{"formula": "Ti3PtSi4", "sg": "P21/m", "case": "uniaxial [100] strain of +2.4%", "xc": "GGA-PBE", "longest distance from Ti to its first shell of neighbours [Å]": 2.926, "mean transverse strain [%]": -0.846}
{"formula": "TiHf2O6", "sg": "C222", "xc": "GGA-PBEsol", "density [g/cm³]": 4.073, "mean distance to the nearest neighbour [Å]": 1.864, "lattice constant a [Å]": 6.059, "lattice constant b [Å]": 10.25, "lattice constant c [Å]": 6.577, "mean distance from the Hf site to its 4 nearest neighbours [Å]": 1.935}
{"formula": "TaSbCl", "sg": "P3m1", "case": "at 2 GPa", "xc": "vdW-DF-cx", "density of states within about 0.2 eV of the Fermi level [states/eV per atom]": 0.427, "mean Fermi velocity [10⁵ m/s]": 5.393}
{"formula": "Ga4Al2P3Sb3", "sg": "P-4m2", "case": "uniaxial strain ∥ [110]: +2.4%, transverse dimensions constant", "xc": "HSE06@PBE", "computed band gap [eV]": 0.74}